compound, space group, case, functional, remark, result
Sr4MoAlO8, Cmmm, "neutral V_O defect (next to 1 Al), 28-atom host supercell", DFT-r2SCAN, -, average DOS within approximately ±0.4 eV of the Fermi level 0.161 states/eV per atom; spin polarization around the Fermi energy 93.26 %; total magnetization of the cell 4 μ_B
Pd3CuGa2, P4/mmm, "Au_Cu defect, sublattice concentration 1/4", HISS, -, average DOS within approximately ±0.4 eV of the Fermi level 0.272 states/eV per atom
La4AsPSe2, C2, -, DFT-HSE06, -, average DOS within approximately ±0.4 eV of the Fermi level 0.327 states/eV per atom
Ti2CoGa, P4/mmm, "Pd substituting for Co, 1 in 8", DFT-r2SCAN, -, average DOS within approximately ±0.4 eV of the Fermi level 0.937 states/eV per atom
CaLa2Cu2Al7, C2/m, "neutral Ca_La defect, 36-atom host supercell", AM05, -, average DOS within approximately ±0.4 eV of the Fermi level 0.426 states/eV per atom
Zr2NbPd, P4/mmm, "neutral Zr-on-Pd antisite, 32-atom cell", DFT-r2SCAN, -, average DOS within approximately ±0.4 eV of the Fermi level 0.953 states/eV per atom
CuInO3, R3m, "F_O defect (site 3 of 3), sublattice concentration 1/21", r2SCAN+D3(BJ), -, average DOS within approximately ±0.4 eV of the Fermi level 0.400 states/eV per atom
Au3Cu2Ge, P4/mmm, "Pb_Ge defect, sublattice concentration 1/4", r2SCAN+SOC, -, average DOS within approximately ±0.4 eV of the Fermi level 0.311 states/eV per atom
Ta5W2VC8, Cm, "neutral v_C defect (next to 2 Ta, 2 V and 2 W), 48-atom host supercell", DFT-PBEsol, -, average DOS within approximately ±0.4 eV of the Fermi level 0.393 states/eV per atom
Nb2WReSe8, Pmm2, -, DFT-r2SCAN, -, average DOS within approximately ±0.4 eV of the Fermi level 0.367 states/eV per atom; spin polarization around the Fermi energy -19.11 %; maximum local spin moment 0.458 μ_B
W2N3 (ditungsten trinitride), P63/mmc, "As_N defect (3-fold site), sublattice concentration 1/24", DFT-HSE06, -, average DOS within approximately ±0.4 eV of the Fermi level 0.218 states/eV per atom
LaPt4Zn, Cmmm, "Hg_Zn defect, sublattice concentration 1/6", DFT-PBEsol, -, average DOS within approximately ±0.4 eV of the Fermi level 0.429 states/eV per atom
MgMoPt6, P4/mmm, -, DFT-HSE06, -, average DOS within approximately ±0.4 eV of the Fermi level 0.482 states/eV per atom
Mg10Zn3Ga3, P-62m, "Sn_Mg defect (next to 3 Ga, 2 Mg and 3 Zn), sublattice concentration 1/20", r2SCAN+rVV10, doubtful, average DOS within approximately ±0.4 eV of the Fermi level 0.314 states/eV per atom
IrAg2CuAl4, P3m1, "Ni substituting for Ir, 1 in 4", rev-vdW-DF2, -, average DOS within approximately ±0.4 eV of the Fermi level 0.236 states/eV per atom
Mn2CoSn, F-43m, "Cr_Mn defect (next to 4 Mn and 4 Sn), sublattice concentration 1/16", DFT-HSE06, "doubtful: the run may have ended in a false, metastable or unconverged electronic or spin state", average DOS within approximately ±0.4 eV of the Fermi level 0.421 states/eV per atom; spin polarization around the Fermi energy -32.99 %; total magnetization of the cell 72.08 μ_B; maximum local spin moment 4.043 μ_B
TiAu2Ga, P4/mmm, "neutral V_Ga defect, 32-atom host supercell", DFT-PBEsol, -, average DOS within approximately ±0.4 eV of the Fermi level 0.707 states/eV per atom; spin polarization around the Fermi energy 3.23 %; total magnetization of the cell 6.537 μ_B; maximum local spin moment 0.677 μ_B
TaMoS4, R3m, "Sb substituting for Ta, 1 in 4", HSE12s, doubtful, average DOS within approximately ±0.4 eV of the Fermi level 0.182 states/eV per atom
Ag5Al3, R3m, "Cd_Ag defect (site 4 of 5), sublattice concentration 1/20", MS1, doubtful, average DOS within approximately ±0.4 eV of the Fermi level 0.269 states/eV per atom
MnCoGa2, P4/mmm, "neutral V_Ga defect, 32-atom host supercell", DFT-PBEsol, -, average DOS within approximately ±0.4 eV of the Fermi level 0.636 states/eV per atom; spin polarization around the Fermi energy -18.86 %; maximum local spin moment 2.541 μ_B
Ta3Ni, Pm-3n, -, BLYP, -, average DOS within approximately ±0.4 eV of the Fermi level 1.010 states/eV per atom
V8Al, C2/m, -, DFT-PBEsol, -, average DOS within approximately ±0.4 eV of the Fermi level 1.307 states/eV per atom
Ag2La4HgSn, Pmmm, "As substituting for Sn, 1 in 4", HISS, -, average DOS within approximately ±0.4 eV of the Fermi level 0.700 states/eV per atom
Au4Ag, I4/mmm, "neutral Ag_i defect, 25-atom host supercell", DFT-r2SCAN, -, average DOS within approximately ±0.4 eV of the Fermi level 0.246 states/eV per atom